First-principles data

hybrid DFT (HSE06) run on CsCl-type DySb (remark: 4f levels left out) finished: theoretical electronic band gap = 0.0 eV
hybrid DFT (HSE06) run on EuLu2O4 in No. 62 finished: theoretical electronic band gap = 2.1 eV
hybrid DFT (HSE06) run on YInTe2 in No. 59 finished: theoretical electronic band gap = 0.3 eV
r²SCAN+rVV10 run on NaPuSnBr6 in No. 163 finished: theoretical electronic band gap = 1.1 eV
hybrid DFT (HSE06) run on K4Ce3ScS8 in No. 166 finished: theoretical electronic band gap = 2.7 eV
hybrid DFT (HSE06) run on LiBaAs in No. 187 finished: theoretical electronic band gap = 1.2 eV
DFT (r2SCAN) run on Cu12GeSi3 in P4/mmm finished: theoretical electronic band gap = 0.0 eV
DFT (r2SCAN) run on TaNb4Mo5 in P4/mmm finished: theoretical electronic band gap = 0.0 eV
hybrid DFT (HSE06) run on Cs2RbVCl6 in No. 225 finished: theoretical electronic band gap = 3.1 eV
hybrid DFT (HSE06) run on C10H22O2 in No. 14 finished: theoretical electronic band gap = 7.5 eV
hybrid DFT (HSE06) run on C13H17BrCl2N2OPtS in No. 2 finished: theoretical electronic band gap = 4.7 eV
DFT (r2SCAN) run on Y2Fe2Si2B in No. 12 finished: theoretical electronic band gap = 0.0 eV